Calculated properties

Compound & Space group & System & Functional & Result \\
\hline
Li-Eu-Bi compound LiEuBi & #194 & fixed LiBaBi cell & r2SCAN meta-GGA & magnetization M 2.33 μB per atom \\
Ni5Cu2Au2 & Immm & +1% biaxial strain in the (001) plane & EAM (force field) & strain energy per atom 1.533 meV per atom; mean in-plane stress σ$_{∥}$ (positive = tensile) 1.958 GPa \\
Sr-Pd-Ga compound Sr$_{2}$PdGa$_{3}$ & #187 & - & PET-MAD-S 1.6 (machine-learned potential) & elastic stiffness c44 25.80 GPa; isotropic Poisson ratio (VRH) 0.265; longitudinal sound velocity v$_{l}$ (polycrystalline) 4.091 km/s; transverse sound velocity v$_{t}$ of the polycrystalline aggregate 2.313 km/s; Θ$_{D}$ (elastic) 261.6 K \\
ordered Rb$_{2}$Te$_{0.5}$S$_{0.5}$Se$_{2}$ & #8 & +1.6% biaxial strain in the (100) plane & HSE06 hybrid DFT & distance from Te to its farthest first-shell neighbor 2.541 angstrom \\